DFT results

## SrLaAg3 [Cmcm]
r²SCAN results
nearest neighbours (Ag–Ag): 2.73 Å
nearest neighbours (La–Ag): 3.23 Å
nearest neighbours (Sr–Ag): 3.38 Å

## CsCuBeS2 [Cmme]
r²SCAN results
nearest neighbours (Be–S): 2.15 Å
nearest neighbours (Cu–S): 2.16 Å
nearest neighbours (Cs–S): 3.53 Å

## tetragonal FeIr3Al2 [P4/mmm]
r²SCAN results
nearest neighbours (Ir–Al): 2.58 Å
nearest neighbours (Fe–Ir): 2.61 Å

## rhombohedral LiMnIn4Se8 [R3m]
r²SCAN+rVV10 results
nearest neighbours (Li–Se): 2.49 Å
nearest neighbours (Mn–Se): 2.58 Å
nearest neighbours (In–Se): 2.61 Å

## Hf9In2Ga [P4/mmm]
r²SCAN results
nearest neighbours (Hf–Ga): 3.03 Å
nearest neighbours (Hf–Hf): 3.03 Å
nearest neighbours (Hf–In): 3.10 Å

## perovskite-type CeRh3B
r²SCAN results
nearest neighbours (Rh–B): 2.10 Å
nearest neighbours (Ce–Rh): 2.98 Å

## tetragonal Cs2RbCd2Br7 [I4/mmm]
r²SCAN+rVV10 results
nearest neighbours (Cd–Br): 2.70 Å
nearest neighbours (Cs–Br): 3.58 Å
nearest neighbours (Rb–Br): 3.76 Å

## SrPuBr4 [R-3m]
r²SCAN+rVV10 results
nearest neighbours (Pu–Br): 3.14 Å
nearest neighbours (Sr–Br): 3.16 Å